At the PBEsol level, SrInSn4 [Immm] shows a B0 of 42 GPa.
At the HSE06 level, a cadmium dopant on a magnesium site (CdMg) in AlPd5Mg2 [Pbam] (sublattice concentration 1/8) shows a DOS within ~0.4 eV of EF of 0.185 states/eV per atom.
According to PBEsol, a (110)-oriented PtIrW2 surface [P4/mmm] (d_slab = 3.9 Å) has a surface energy per unit area of 3.2 J/m².
According to r2SCAN, the (100) facet of La2Se3 (lanthanum(III) selenide) [P2_1/m] (d_slab = 8.2 Å) has a surface energy per unit area of 0.5 J/m².
According to r2SCAN+rVV10, a platinum dopant on a germanium site (PtGe) in alpha-quartz germanium dioxide [P3_121] (sublattice concentration 1/9) (remark: doubtful: it includes the strain energy of another functional's geometry) has an energy of substitution of 6.7 eV.
At the sX-LDA level, GaAlTeSe4 [I-4] shows a hole effective mass mh* harmonically averaged over directions of 0.933 m0.
According to BEEF-vdW, a neutral gold antisite on the copper site (AuCu) (next to 1 Au and 11 Cu) in Cu4Au [Immm] (supercell of 35 atoms, under copper-rich conditions) (remark: doubtful: it includes the strain energy of another functional's geometry) has a formation enthalpy of 0.2 eV.
At the HSE12s level, the (100) surface of NaLaTiO4 [P4/nmm] (5.6 Å film) shows an IP of 5.5 eV.
According to HISS, a (001)-oriented ZnSnO2 surface [P-1] (d_slab = 22.2 Å) has an electron affinity (EA) of 3.2 eV.
At the PBEsol+DMFT level, a (100)-oriented VGeSb surface [P4/nmm] (d_slab = 9.0 Å) shows a largest long-lived d-shell local moment in the paramagnetic state of 1.690 μB and a max. instantaneous d moment of 2.482 μB.
At the PBEsol level, NbYSe4 [I4_1/a] shows a volume per atom of 25 Å³ per atom.
According to PBEsol+SOC, a (11-20)-oriented Cu2CeLiP2 surface [P-3m1] (d_slab = 5.9 Å) has a DOS within ~0.2 eV of EF of 1.494 states/eV per atom, a maximum site-projected spin moment of 0.726 μB and a max. abs. orbital moment on a single atom of 0.636 μB.
At the HSEsol level, the (110) surface of MnFe2CoNi2 [P4mm] (3.5 Å film) shows a calculated band gap of 0.0 eV.
At the HISS level, a two-dimensional structure of LiH2N [C2/c] (3 monolayers) shows an electron affinity (EA) of 0.9 eV.
At the PBEsol level, a silver dopant on a niobium site (AgNb) in A15 niobium-germanium (sublattice concentration 1/24) shows a DOS within ~0.4 eV of EF of 0.889 states/eV per atom.
According to HSE06, a neutral vacancy on the palladium sublattice (VPd) (4-fold site) in Pd3PtSr2Si4 [C222] (30-atom supercell, elemental reference states) (remark: doubtful: it includes the strain energy of another functional's geometry) has a formation enthalpy of 2.1 eV.
At the r2SCAN level, W4TaTi [Cmmm] shows a DOS within ~0.2 eV of EF of 0.664 states/eV per atom.
According to r2SCAN, a neutral zirconium antisite on the rhodium site (ZrRh) in RhMoZr2 [P4/mmm] (32-atom simulation cell) has a mean outward displacement of first-shell atoms from the defect site of 0.089 Å and a largest displacement magnitude among host-lattice atoms of 0.125 Å.
According to r2SCAN, a (001)-oriented scheelite lutetium niobate surface (d_slab = 5.4 Å) has a surface energy per unit area of 1.0 J/m².
According to HSE06+D3, a two-dimensional structure of In3Bi2SbTe9 [Cm] (2 monolayers) has a cleavage energy of 0.2 J/m².
At the r2SCAN level, the (0001) surface of Ni3Fe [P63/mmc] (4.0 Å film) shows a mean nearest-neighbour distance of 2.403 Å, a slab thickness between the outermost nuclei of 1.938 Å and a shortest interatomic contact of 2.403 Å.
According to DD-RSH-CAM, a selenium dopant on a sulfur site (SeS) (site 2 of 3) in wurtz-stannite CdAg2GeS4 (sublattice concentration 1/16) has a calculated largest energy gap near the Fermi level of 2.069 eV and a calculated energy separation between the highest filled and lowest empty states of 2.069 eV. In the lab, undoped CdAg2GeS4 (orthorhombic) shows a band gap of 2.32 eV.
At the r2SCAN+D3(BJ) level, a neutral indium antisite on the hafnium site (InHf) (14-fold site) in In2PtHf6 [P-62m] (27-atom supercell, elemental reference states) shows a formation enthalpy of 0.2 eV.
At the r2SCAN+D3(BJ) level, a sheet of Hf2NbSnS8 [P2/m] (2 layers) shows a WF of 5.6 eV.